Mg3ZnO4 (Pm-3m, No. 221), In-for-Mg substitution (InMg), 1 in 12
functional: PW91
remark: doubtful
total magnetization of the cell: 0.003 μ_B
maximum spin magnetic moment on a single atom: 0.000 μ_B

Ge3Si3N8 (P-6, No. 174), Sb-for-Ge substitution (SbGe), 11.1% Sb
functional: GGA-PBE
remark: doubtful: the moment doesn't fit the electron count, so bands are partly filled on this k-mesh
total magnetization of the cell: 0.888 μ_B
maximum spin magnetic moment on a single atom: 0.175 μ_B

ZrTiO4 (Pmc21), neutral Ti interstitial, 24-atom cell
functional: PBE+U
total magnetization of the cell: 2 μ_B
maximum spin magnetic moment on a single atom: 1.141 μ_B

GeTiO3, Bi-for-Ge substitution (BiGe) in a sheet, 1 in 6
functional: GGA-PBEsol
total magnetization of the cell: 1 μ_B
maximum spin magnetic moment on a single atom: 0.112 μ_B

GaInO3 (R3, No. 146), Zn-for-In substitution (ZnIn) (3-fold site), 25% Zn
functional: GGA-PBEsol
total magnetization of the cell: 1 μ_B
maximum spin magnetic moment on a single atom: 0.134 μ_B

ZrSn3Se8 (P-3m1, No. 164), I-for-Se substitution (ISe) (next to 3 Sn), 6.25% I
functional: DFT-LDA
remark: doubtful
total magnetization of the cell: 0.003 μ_B
maximum spin magnetic moment on a single atom: 0.001 μ_B

Al2NP (R3m, No. 160), neutral vacancy on the P sublattice (VP), 28-atom cell
functional: GGA-PBE
total magnetization of the cell: 0.926 μ_B
maximum spin magnetic moment on a single atom: 0.121 μ_B

Mg6ZnO7 (C2/m, No. 12), neutral vacancy on the Mg sublattice (VMg) (site 2 of 3), 42-atom cell
functional: r2SCAN meta-GGA
total magnetization of the cell: 2 μ_B
maximum spin magnetic moment on a single atom: 0.236 μ_B